DFT results

We ran LDA on wurtzite-type ZnS with calcium substituted on 8.33% of the cation sites (stress-free, one quasi-random Zn44Ca4S48 cell, single domain) (remark: not checked against measurements) and found that its piezoelectric strain coefficient d33 is 8.6 pm/V, its piezoelectric strain coefficient d31 is -3.6 pm/V, its piezoelectric strain coefficient d15 is -4.9 pm/V and its clamped-film piezoelectric coefficient d33,f along c is 5.29 pm/V.

We ran r2SCAN+rVV10 on HfO2 (polar orthorhombic Pca2₁) doped with Eu on 18.8% of the cation sublattice and charge-balanced by vacancies on 4.69% of O sites (stress-free, one quasi-random Hf26Eu6O61 cell, single domain, axis 1 the long one and 3 along the polarization as counted from fluorite) (remark: not checked against measurements; the polar phase is strongly distorted; a more distorted form of the stress-free polar phase is lower; functionals disagree widely) and found that its piezoelectric strain coefficient d33 is -5.4 pm/V and its clamped-film piezoelectric coefficient d33,f along c is -4.23 pm/V.

We ran GGA-PBEsol on polar orthorhombic (Pca21) Hf0.5Zr0.5O2 with Sr on 3.12% of the cation sites and W on 3.12% of the cation sites (stress-free, one quasi-random Hf15Zr15SrWO64 cell, single domain, axis 1 the long one and 3 along the polarization as counted from fluorite) (remark: not checked against measurements) and found that its piezoelectric strain coefficient d33 is -2.4 pm/V, its piezoelectric strain coefficient d31 is -4.6 pm/V, its piezoelectric strain coefficient d32 is -2.0 pm/V, its piezoelectric strain coefficient d15 is -3.6 pm/V, its piezoelectric strain coefficient d24 is 9.0 pm/V and its clamped-film piezoelectric coefficient d33,f along c is -4.45 pm/V.

When polar orthorhombic (Pca21) ZrO2 with Sc on 6.25% of the cation sites and H on 3.12% of the anion sites (stress-free, one quasi-random Zr30Sc2O62H2 cell, single domain, axis 1 the long one and 3 along the polarization as counted from fluorite) is calculated with r2SCAN+rVV10 (remark: not checked against measurements), the piezoelectric strain coefficient d33 is -2.2 pm/V, the piezoelectric strain coefficient d31 is -2.2 pm/V, the piezoelectric strain coefficient d32 is -3.2 pm/V, the piezoelectric strain coefficient d15 is -2.8 pm/V, the piezoelectric strain coefficient d24 is 7.7 pm/V and the clamped-film piezoelectric coefficient d33,f along c is -3.92 pm/V.

When wurtzite GaN with Sr on 8.33% of the cation sites and Zr on 8.33% of the cation sites (stress-free, one quasi-random Ga40Sr4Zr4N48 cell, single domain) is calculated with r²SCAN (remark: the same calculation in r2SCAN+rVV10 missed its lab check), the piezoelectric strain coefficient d33 is 4.4 pm/V, the piezoelectric strain coefficient d31 is -2.1 pm/V, the piezoelectric strain coefficient d15 is -4.1 pm/V and the clamped-film piezoelectric coefficient d33,f along c is 2.94 pm/V.

We ran GGA-PBEsol on polar orthorhombic Hf0.5Zr0.5O2 doped with 3.12% Sr (cation-site basis) with both compensating (1.56%) and uncompensated (3.12%) vacancies on the O sites (stress-free, one quasi-random Zr16Hf15SrO61 cell, single domain, axis 1 the long one and 3 along the polarization as counted from fluorite) (remark: not checked against measurements) and found that its piezoelectric strain coefficient d33 is -2.5 pm/V, its piezoelectric strain coefficient d31 is -0.9 pm/V, its piezoelectric strain coefficient d32 is -2.3 pm/V, its piezoelectric strain coefficient d15 is 0.7 pm/V, its piezoelectric strain coefficient d24 is 10.0 pm/V and its clamped-film piezoelectric coefficient d33,f along c is -3.63 pm/V.

When wurtzite ZnS with Mg on 41.7% of the cation sites (stress-free, one quasi-random Zn28Mg20S48 cell, single domain) is calculated with LDA (remark: not checked against measurements), the piezoelectric strain coefficient d33 is 5.9 pm/V, the piezoelectric strain coefficient d31 is -3.0 pm/V, the piezoelectric strain coefficient d15 is -7.6 pm/V and the clamped-film piezoelectric coefficient d33,f along c is 3.38 pm/V.

When polar orthorhombic (Pca21) HfO2 with Sc on 3.12% of the cation sites and V on 3.12% of the cation sites (stress-free, one quasi-random Hf30ScVO64 cell, single domain, axis 1 the long one and 3 along the polarization as counted from fluorite) is calculated with GGA-PBEsol (remark: not checked against measurements), the piezoelectric strain coefficient d33 is -1.7 pm/V, the piezoelectric strain coefficient d31 is -5.9 pm/V, the piezoelectric strain coefficient d32 is -2.2 pm/V, the piezoelectric strain coefficient d15 is -4.2 pm/V, the piezoelectric strain coefficient d24 is 7.8 pm/V and the clamped-film piezoelectric coefficient d33,f along c is -3.93 pm/V.

We ran HSE06 on GaN (wurtzite), Sr content 4.17% and Ge content 4.17% of cation sites (stress-free, one quasi-random Ga44Sr2Ge2N48 cell, single domain) (remark: the same calculation in r2SCAN+rVV10 missed its lab check) and found that its piezoelectric strain coefficient d33 is 2.8 pm/V, its piezoelectric strain coefficient d31 is -1.4 pm/V, its piezoelectric strain coefficient d15 is -3.4 pm/V and its clamped-film piezoelectric coefficient d33,f along c is 2.06 pm/V.

When ZnO (wurtzite), Na content 8.33% and B content 8.33% of cation sites (stress-free, one quasi-random Zn40Na4B4O48 cell, single domain) is calculated with r2SCAN+rVV10 (remark: this method missed its lab check), the piezoelectric strain coefficient d33 is 16.1 pm/V, the piezoelectric strain coefficient d31 is -7.2 pm/V, the piezoelectric strain coefficient d15 is -13.3 pm/V and the clamped-film piezoelectric coefficient d33,f along c is 8.49 pm/V.

We ran GGA-PBEsol on HfO2 (polar orthorhombic Pca2₁) doped with Li on 6.25% of the cation sublattice and charge-balanced by vacancies on 4.69% of O sites (stress-free, one quasi-random Hf30Li2O61 cell, single domain, axis 1 the long one and 3 along the polarization as counted from fluorite) (remark: not checked against measurements; uncertain, as one strain is very soft) and found that its piezoelectric strain coefficient d33 is -2.0 pm/V, its piezoelectric strain coefficient d31 is 12.3 pm/V, its piezoelectric strain coefficient d32 is -7.7 pm/V, its piezoelectric strain coefficient d15 is 16.1 pm/V and its piezoelectric strain coefficient d24 is 21.9 pm/V.

We ran HSE06 on polar orthorhombic (Pca21) HfO2 with S on 6.25% of the anion sites (stress-free, Hf32O60S4 cell, single domain, axis 1 the long one and 3 along the polarization as counted from fluorite) (remark: not checked against measurements) and found that its piezoelectric strain coefficient d33 is -3.3 pm/V, its piezoelectric strain coefficient d31 is -1.7 pm/V, its piezoelectric strain coefficient d32 is -2.9 pm/V, its piezoelectric strain coefficient d15 is -4.1 pm/V, its piezoelectric strain coefficient d24 is 6.8 pm/V and its clamped-film piezoelectric coefficient d33,f along c is -4.82 pm/V.